RPBE on r2SCAN geometries run on W in Pm-3n, Cr migration by the interstitial mechanism (remark: not checked against measurements) finished: dissolution energy of Cr at the rate-limiting saddle point (reference: bulk chromium) = 6.29 eV
optB86b-vdW on r2SCAN geometries run on TaN in P-62m, Be migration by the interstitial mechanism (remark: not checked against measurements; may not be converged with the cell's size) finished: dissolution energy of Be at the rate-limiting saddle point (reference: bulk beryllium) = 5.59 eV
r2SCAN run on TiB₂ in P6/mmm, iron diffusing interstitially (remark: not checked against measurements; may not be converged with the cell's size) finished: dissolution energy of Fe at the rate-limiting saddle point (reference: bulk iron) = 8.33 eV